Simulation summary

## BaRh5Sb3 (Cmcm)
r²SCAN results
main component V<sub>zz</sub> of the EFG tensor at Ba: 2.98 ×10²¹ V/m²
quadrupole asymmetry parameter for barium: 0.53
Ba quadrupolar coupling magnitude: 17.0 MHz
highest ν<sub>NQR</sub>(Ba): 8.88 MHz

## monoclinic Ba<sub>2</sub>Co(PO<sub>4</sub>)<sub>2</sub> (P2<sub>1</sub>/c)
r2SCAN+U results
Bader volume averaged over Ba sites: 25.0 Å3
Bader volume averaged over Co sites: 9.6 Å3
Bader volume averaged over P sites: 2.8 Å3
Bader volume averaged over O sites: 15.7 Å3

## B2 tin telluride
r2SCAN+rVV10 results
wavelength of the dip in reflectivity: 660 nm
dip reflectance: 42 %

## rhombohedral CdNiF<sub>6</sub> (R-3)
r2SCAN+U results
m<sub>h</sub>* (ab plane): 4.0 m_0
c-axis hole mass m<sub>h</sub>,c: 4.9 m_0